Computed values

hexagonal CaGaPb (P63/mmc) by AM05 (remark: doubtful: it includes the strain energy of another functional's geometry) → E_f -0.4 eV per atom
ZnMn2SnO6 (R3), spins alternating (0001) planes by PBEsol → largest on-site spin moment 3.870 μ_B, total energy relative to the ferromagnetically initialized calculation -27.13 meV per Mn atom
tetragonal V7Ni (I4/mmm) by HSE06 → volume per atom 13 Å³/atom
monoclinic NbMo3Se6Te2 (Cm) by MS-PBEl (remark: doubtful: it includes the strain energy of another functional's geometry) → E_f -0.6 eV per atom
triclinic FeNiPt2 (P-1) by r²SCAN → volume per atom 14 Å³/atom
orthorhombic MnRu3Co2 (Amm2) by r²SCAN → computed VBM–CBM gap 0.0 eV
orthorhombic In2Au4BiSb (Amm2), -1.6% uniaxial strain parallel to [010] by vdW-DF → DOS near E_F (about ±0.4 eV) 0.380 states/eV per atom
triclinic C8H26Al2N4 (P-1), under an applied pressure of 1.5 GPa by rVV10 → effective mass of electrons 1.09 mₑ
cubic CsGaO2 (Fd-3m) by r2SCAN+rVV10 → volume per atom 18 Å³/atom
orthorhombic Co2PtMn (Pmmm) by PBEsol → DOS near E_F (about ±0.4 eV) 1.437 states/eV per atom, largest on-site spin moment 1.860 μ_B
monoclinic AuPTe (Cm), -1.2% uniaxial strain parallel to [010] by WC (remark: doubtful: the k-mesh, or the interpolation on it, may be too coarse) → DOS near E_F (about ±0.2 eV) 0.314 states/eV per atom
Sr2PtAuIn12 (I4/mmm) by r2SCAN+SOC → DOS near E_F (about ±0.4 eV) 0.300 states/eV per atom
monoclinic arsenic(III) telluride, biaxial ε_∥ = -2.4%, (100) plane by GLLB-SC → computed direct gap E_g,dir 0.738 eV; vs measured: unstrained As2Te3 (C2/m): band gap 1.0 eV (298 K)
monoclinic InAu2Sb (P21/m) by LDA (remark: doubtful: it includes the strain energy of another functional's geometry) → E_f -0.1 eV per atom
tetragonal HfZn (P4/nmm) by r²SCAN → volume per atom 18 Å³/atom
cubic VAu3 (Pm-3m), using the VRh3 cell parameters by TPSS → DOS near E_F (about ±0.2 eV) 0.780 states/eV per atom, Fermi velocity averaged over the Fermi surface 2.738 10⁵ m/s, spin polarisation near the Fermi level 23.11 %, largest on-site spin moment 2.440 μ_B